First-principles data

When a surface Al atom (bonded to F and 3 N; 1.7 Å below the adsorbate-free surface's top heavy atom) beside reacted SiH2Cl2 (split into ClH2Si (on Al and F) and Cl (on Al)) on AlN(0001) surface with three F atoms per four surface Al atoms (surface coverage 1.00 nm⁻²) is calculated with PBEsol ΔSCF on r²SCAN+rVV10 geometries (remark: its lab check passed, but had no case like this; the slab has an unscreened polarization field; the slab's own field lowers the top's lines by roughly 0.55 eV against the substrate's; other products may be lower), the core-level Al 2p3/2 binding-energy shift (relative to the substrate's own line) is -0.32 eV.